Simulation summary

formula; case; method; remark; reaction energy between isolated reactants and isolated products [eV]
wz-CoO(0001) with 5.7 bridging OH nm⁻², as a model of the native oxide on cobalt; "reaction [C6H6N]* + Hf(NMe2)4 → NMe2* + [C6H6N]Hf(NMe2)3 (Hf(NMe2)4 = tetrakis(dimethylamido)hafnium) at a full inhibitor layer of aniline (bound by aniline + OH* → C6H6N* + H2O; 3.6 per nm²), less one molecule per cell,, 1.40 nm² of surface per supercell"; optB88-vdW//r2SCAN+rVV10; "not checked against measurements; this method nearly closes the oxide's gap"; 0.27